1. Pb₃GeTeSSe₂ (space group C2/m): HSE06 calculated band gap 0.78 eV
2. BaAl₂Ga₂O₇ (space group P6₃/m), pressurized to 6 GPa: PBEsol calculated band gap 4.28 eV
3. C₆H₈As₂ (space group P2₁/c), pressurized to 2 GPa: HSE06+D3(BJ) calculated band gap 1.59 eV
4. Li2MgSnSe4 (space group I-4): HSE06 calculated band gap 2.85 eV [observed: Li2MgSnSe4 (orthorhombic): band gap 2.62 eV]